Rb2NaFeF6 in Fm-3m; r²SCAN+U; net spin moment 0.00 μ_B/atom
HfWCr in No. 74; r2SCAN; net spin moment 0.00 μ_B/atom
Li2PaUO6 in No. 148; r2SCAN; net spin moment 0.10 μ_B/atom
YFe2SiB in No. 107; r2SCAN; net spin moment 0.00 μ_B/atom
PtCrTiO6 in No. 102; r2SCAN; net spin moment 0.22 μ_B/atom
K3AgCu2F9 in No. 164; r2SCAN; net spin moment 0.00 μ_B/atom
PuOCl2 in No. 71; r²SCAN+rVV10; net spin moment 1.00 μ_B/atom
AgCu2PdCl6 in No. 148; r²SCAN+rVV10; net spin moment 0.10 μ_B/atom
Y2MgFe2 in No. 127; r2SCAN; net spin moment 0.74 μ_B/atom
gamma-brass Fe2Zn11; r2SCAN; net spin moment 0.28 μ_B/atom
NaBa2OsO6 in Fm-3m; r2SCAN; net spin moment 0.10 μ_B/atom [expt.: saturation moment per atom = 0.02 μB (double perovskite)]
NiPt4Cu in No. 123; r2SCAN; net spin moment 0.32 μ_B/atom
MnAl2Te4 in No. 111; r²SCAN+rVV10; net spin moment 0.00 μ_B/atom
Ti2VMo in F-43m; r2SCAN; net spin moment 0.71 μ_B/atom
Ti4PtZn3 in No. 51; r2SCAN; net spin moment 0.00 μ_B/atom
NiPd3Au2 in No. 65; r2SCAN; net spin moment 0.00 μ_B/atom
FePd6Au2 in No. 12; r2SCAN; net spin moment 0.56 μ_B/atom
NiRh9Ir2 in No. 123; r2SCAN; net spin moment 0.00 μ_B/atom
CoNi2Pd3 in No. 59; r2SCAN; net spin moment 0.78 μ_B/atom
MnAsO4 (manganese(III) arsenate) in No. 30; r²SCAN+U; net spin moment 0.00 μ_B/atom
NaCl-type cerium monoarsenide; r²SCAN+rVV10; net spin moment 0.47 μ_B/atom
RbBa2NpO5 in No. 71; r²SCAN+U; net spin moment 0.00 μ_B/atom
U2N2Po in No. 139; r2SCAN; net spin moment 0.80 μ_B/atom
Ti3Co2 in No. 123; r2SCAN; net spin moment 0.32 μ_B/atom